Computed values

According to r2SCAN+rVV10, zinc-blende GeC (F-43m) has a magnetic moment per atom of 0.00 μB/atom.

At the r²SCAN level, Mg2SeS (Pmma) shows a magnetic moment per atom of 0.00 μB/atom.